DFT results

Compound, Symmetry, Method, Magnetic moment per atom [μ_B/atom]
C27Ta26, R-3m, DFT (r2SCAN), 0.00
Ge2H2Si5, Cm, r2SCAN+D4, 0.00
CaNa2Si5Sr3Zn5, R3m, r2SCAN+rVV10, 0.00
Ge4Hg10PbTe20, I-4, DFT (r2SCAN), 0.00
Hg8Mg7S8Se8Tc, R3m, r2SCAN+rVV10, 0.00
CoCrMgO4, P4122, DFT (r2SCAN), 0.14
CeLaO2, R-3m, DFT (r2SCAN), 0.00
scheelite-type sodium bismuth double tungstate, I-4, DFT (r2SCAN), 0.00